First-principles data

r²SCAN predicts that Cr1 S3 U1 (space group No. 62) has a centre of gravity of the occupied S 3p states with respect to the Fermi energy of -3.95 eV.